The reaction HF(g) → F(surface) + 1/2 H2(g) on initially clean Nb(110) after adsorption of 3.3 F atoms per nm² (surface unit cell of 0.92 nm²) was studied in r2SCAN+rVV10 (remark: this method missed its lab check), where its average reaction energy from zero to this coverage equals -2.33 eV. Within rev-vdW-DF2//r2SCAN+rVV10, the reaction Br(g) → Br(surface) on initially clean Rh(100) after adsorption of 7.0 Br atoms per nm² (surface unit cell of 1.15 nm²) (remark: r2SCAN+rVV10 missed its lab check; its electronic state is in doubt; r2SCAN+rVV10's magnetism here may be an artefact) is found to have an average reaction energy from zero to this coverage of -3.32 eV. The reaction O(surface) + H2S(g) → S(surface) + H2O(g) on initially bare rutile TiO2(110), after replacing 2.6 O per nm² by S (surface unit cell of 1.15 nm²) was studied in RPBE//r2SCAN+rVV10 (remark: not checked against measurements; sensitive to the slab's thickness), where its average reaction energy from zero to this coverage equals 0.84 eV and its interval-averaged reaction energy (coverage from 1.7/nm² to the current coverage) equals 0.73 eV. Within r2SCAN+rVV10, the reaction H2O(g) → O(surface) + H2(g) on Ge(110), with one H on each top Ge atom, after adsorbing 26.5 O per nm² (1.36 nm² cell) (remark: this method missed its lab check on metals; a rebuilt layer, which a real surface needn't reach) is found to have an average reaction energy from zero to this coverage of -0.16 eV. Within rev-vdW-DF2//r2SCAN+rVV10, the reaction H(g) → H(surface) on initially clean Ag(111) after adsorption of 27.8 H atoms per nm² (surface unit cell of 0.86 nm²) (remark: r2SCAN+rVV10 missed its lab check; a rebuilt layer, which a real surface needn't reach) is found to have an average reaction energy from zero to this coverage of -2.02 eV. The reaction HF(g) → HF(surface, split or whole) on fluorinated rutile GeO2(110) with 5.6 terminal F/nm² and 5.6 bridging F/nm², plus 7.5 adsorbed HF/nm² (surface unit cell of 1.07 nm²) was studied in RPBE//r2SCAN+rVV10 (remark: not checked against measurements; a rebuilt layer, which a real surface needn't reach; sensitive to the slab's thickness), where its average reaction energy from zero to this coverage equals -0.35 eV and its interval-averaged reaction energy (coverage from 5.6/nm² to the current coverage) equals -0.23 eV. The reaction N(surface) + 3/2 F2(g) → 3 F(surface) + 1/2 N2(g) on F-substituted GaN(0001) (2.9 N per nm² → 3 F each, F/Ga_top = 3/4) (surface unit cell of 1.05 nm²) was studied in r2SCAN+rVV10 (remark: not checked against measurements; a rebuilt layer, which a real surface needn't reach; the polar slab has an unscreened field), where its average reaction energy from zero to this coverage equals -10.51 eV. The reaction 1/2 N2(g) → N(surface) on initially bare Al(100), after adsorbing 9.4 N per nm² (1.27 nm² cell) was studied in rev-vdW-DF2//r2SCAN+rVV10 (remark: r2SCAN+rVV10 missed its lab check; a rebuilt layer, which a real surface needn't reach), where its average reaction energy from zero to this coverage equals -2.01 eV and its interval-averaged reaction energy (coverage from 6.3/nm² to the current coverage) equals -2.25 eV. Within RPBE//r2SCAN+rVV10, the reaction HF(g) → F(surface) + 1/2 H2(g) on W(110), with half a layer of O in threefold hollows (2×1), after adsorbing 14.2 F per nm² (1.13 nm² cell) (remark: r2SCAN+rVV10 missed its lab check; a rebuilt layer, which a real surface needn't reach) is found to have an average reaction energy from zero to this coverage of -0.46 eV. Within r2SCAN+rVV10, the reaction N(surface) + 3 HBr(g) → 3 Br(surface) + NH3(g) on β-Si3N4(10-10) slab, initially clean, following replacement of nitrogen by bromine (3.0 N nm⁻², 3 Br for each) (surface unit cell of 1.32 nm²) (remark: not checked against measurements; a rebuilt layer, which a real surface needn't reach; this coverage is unstable against its neighbours, or a lower structure was missed) is found to have an average reaction energy from zero to this coverage of -3.78 eV and an interval-averaged reaction energy (coverage from 2.3/nm² to the current coverage) of -0.53 eV. The reaction H(surface) + HCl(g) → Cl(surface) + H2(g) on 4H-SiC(0001), with one H on each top Si atom, after replacing 9.2 H per nm² by Cl (0.98 nm² cell) was studied in rev-vdW-DF2//r2SCAN+rVV10 (remark: r2SCAN+rVV10 missed its lab check on metals; a rebuilt layer, which a real surface needn't reach; on the hexagonally stacked one of this polytype's two terraces), where its average reaction energy from zero to this coverage equals -0.65 eV and its interval-averaged reaction energy (coverage from 6.1/nm² to the current coverage) equals -0.31 eV. Within HSE06//r2SCAN+rVV10, the reaction H(surface) + 1/2 F2(g) → F(surface) + 1/2 H2(g) on diamond(111), with one H on each top C atom, after replacing 13.7 H per nm² by F (0.88 nm² cell) (remark: r2SCAN+rVV10 missed its lab check on metals) is found to have an average reaction energy from zero to this coverage of -1.70 eV.